AM05 gives Ti in R-3m, rhombohedral (+1.6% [1-100] uniaxial strain) a density of states within about 0.2 eV of the Fermi level of 1.296 states/eV per atom and a mean Fermi velocity of 2.681 10⁵ m/s.

DFT (PBEsol) predicts that NiAg<sub>4</sub>Cu<sub>3</sub> in C2/m, monoclinic (keeping the Ag<sub>4</sub>PtCu<sub>3</sub> lattice) has a density of states within about 0.2 eV of the Fermi level of 0.337 states/eV per atom and a largest spin moment on one atom of 0.000 μB.

vdW-DF-cx gives Pd in Fm-3m a density of states within about 0.2 eV of the Fermi level of 2.211 states/eV per atom, a mean Fermi velocity of 2.974 10⁵ m/s, a shear modulus (Hill average) of 51.78 GPa, a Young's modulus (Hill average) of 143.1 GPa, an elastic constant C11 of 241.1 GPa and an elastic constant C12 of 181.5 GPa. Experimentally, it has a shear modulus of 43 GPa (polycrystal, 298 K, coarse-grained, ultrasonic), a Young's modulus of 124 GPa (fcc), a C11 of 226 GPa (fcc, single crystal, 298 K) and a C12 of 176.04 GPa (single crystal, 300 K).

DFT-LDA predicts that CuGaF<sub>4</sub> in P-43m, cubic (pressure: 4 GPa) has a density of states within about 0.2 eV of the Fermi level of 1.211 states/eV per atom.